We ran DFT (r2SCAN) on a neutral indium-on-phosphorus antisite (InP) (site 2 of 3) in In2PAs [Pm] (24 atoms/cell) and found that its average outward breathing displacement of the defect's nearest neighbours is 0.164 angstrom and its largest displacement of a host atom is 0.192 angstrom. When the IrZn2Ge(0001) surface [P63/mmc] (8.2 Å thick) is calculated with LDA+SOC, the surface energy per unit area is 1.30 J m⁻². When Cd3HgS4 [Amm2] is calculated with DFT (PBEsol), the enthalpy of formation is -0.51 eV atom⁻¹. We ran DFT (PBEsol) on Ag2MnCr2S6 [C2/m] and found that its maximum atom-resolved spin moment is 2.933 μ_B. When a neutral missing oxygen atom (VO) (site 2 of 3) in La6NO5 [C2/m] (36 atoms/cell) is calculated with DFT (PBEsol), the density of states within about 0.4 eV of the Fermi energy is 0.503 states/eV per atom. We ran r2SCAN+rVV10 on Pt substituting for Ni in Ni2SiO4 [Fd-3m] (1 in 8) and found that its net spin magnetic moment per cell is 14 μ_B and its maximum atom-resolved spin moment is 1.668 μ_B. We ran r2SCAN-L on BaCa4Te5 [C2/m] and found that its calculated largest energy gap near the Fermi level is 1.860 eV and its calculated highest occupied to lowest unoccupied eigenvalue gap is 1.860 eV. We ran DFT (PBEsol) on Hf5Zn3 [P4/mmm] and found that its mean atomic volume is 18.6 Å^3/atom. When Ge substituting for Ga (site 3 of 3) in Mg2AgGa8 [Cmmm] (1 in 24) is calculated with SOGGA, the density of states within about 0.4 eV of the Fermi energy is 0.356 states/eV per atom. When the RbFeO6I(11-20) surface [P312] (7.5 Å thick) is calculated with DFT (PBEsol), the ionisation energy is 6.50 eV. We ran DFT (PBEsol) on nitrogen replacing carbon (NC) in MgTi2C [R3m] (1 out of 7) and found that its density of states within about 0.4 eV of the Fermi energy is 0.719 states/eV per atom. We ran r2SCAN+rVV10 on the SrNiGe3(100) surface [I4mm] (8.7 Å thick) and found that its workfunction is 3.93 eV. When the AgCuS(100) surface [Pnma] (7.9 Å thick) is calculated with PET-OMat-S (machine-learned potential), the surface energy per unit area is 0.55 J m⁻². When the Ag2SiS3(100) surface [Cmc21] (17.1 Å thick) is calculated with hybrid DFT (HSE06), the ionisation energy is 6.33 eV. When the MnP-type WP(010) surface (4.8 Å thick) is calculated with rMS-RPBEl, the workfunction is 4.50 eV. When magnesium replacing silicon (MgSi) (site 2 of 7) in Si7C [Pm] (1 out of 28) is calculated with r2SCAN+SOC, the density of states within about 0.4 eV of the Fermi energy is 0.116 states/eV per atom. When V3Mo5N8 [P-3m1] is calculated with GAM, the density of states within about 0.4 eV of the Fermi energy is 0.511 states/eV per atom. When the K2SCl4Br2(101) surface [I4/m] (5.7 Å thick) is calculated with MS1, the CBM depth below vacuum is 3.97 eV. We ran DFT (PBEsol) on palladium replacing nickel (PdNi) in Ni6CuIn5 [P-6m2] (1 out of 18) and found that its density of states within about 0.4 eV of the Fermi energy is 0.566 states/eV per atom. When Zr3Te2Se [R32] is calculated with DFT (r2SCAN), the enthalpy of formation is -1.17 eV atom⁻¹. When a nanosheet of Hf2PtSe4Te2 is calculated with WC (remark: doubtful), the CBM depth below vacuum is 4.74 eV. When the CdZn4Se4Te(100) surface [I-4m2] (6.2 Å thick) is calculated with DFT (PBEsol), the surface energy per unit area is 0.40 J m⁻². When tantalum replacing yttrium (TaY) in YSc4Hf [Amm2] (1 out of 6) is calculated with DFT (r2SCAN), the substitution energy is 0.62 eV. When the Pd2AgSn4(10-11) surface [R-3m] (11.2 Å thick) is calculated with DFT (PBEsol), the workfunction is 4.35 eV. We ran DFT (r2SCAN) on palladium replacing rhodium (PdRh) in Mg3TiRh4 [P4/mmm] (1 out of 16) and found that its density of states within about 0.4 eV of the Fermi energy is 0.355 states/eV per atom. We ran DFT (r2SCAN) on In3Al2N2P3 [Imm2] and found that its mean atomic volume is 19.0 Å^3/atom. When the KSrBi(10-10) surface [P63/mmc] (10.2 Å thick) is calculated with hybrid DFT (HSE06) (remark: doubtful: it includes the strain energy of another functional's geometry), the surface energy per unit area is 0.80 J m⁻². When the (11-20) surface of Mg2Zn3S4Te [R3m] (7.9 Å film) is calculated with DFT (PBEsol), the calculated direct band gap is 2.197 eV. We ran r2SCAN+rVV10+SOC on HfAg3 [P4/nmm] (remark: doubtful: it includes the strain energy of another functional's geometry) and found that its enthalpy of formation is -0.02 eV atom⁻¹. We ran MACE-MPA-0 (machine-learned potential) on a neutral native arsenic interstitial (As_i) in CsZnAs [P-6m2] (36-atom supercell, referenced to the pure elements) and found that its formation energy is 0.90 eV. When the (001) surface of Tl2TeCl2Br4 [C2/m] (12.1 Å film) is calculated with DFT (r2SCAN), the ionisation energy is 6.54 eV. We ran PET-MAD-S 1.6 (machine-learned potential) on IrGe4 [Ccce] (remark: doubtful: it relaxed to a cell whose proportions differ from the given one's by over 8%) and found that its lowest zone-centre optic mode frequency (negative when imaginary) is 89.69 1/cm.